Ba2PdNiSb2 (P-6m2) (+1.2% biaxial strain parallel to (0001)) was studied in HSE06, where its theoretical band gap equals 0.0 eV. Ga4Al3NSb6 (R3m) was studied in HSE06, where its theoretical band gap equals 0.0 eV.